| formula | space group | system | method | shortest distance between the two Ga atoms [Å] |
|---|---|---|---|---|
| GaSn7Ge8 | P-4m2 | far pair | DFT-PBEsol | 6.055 |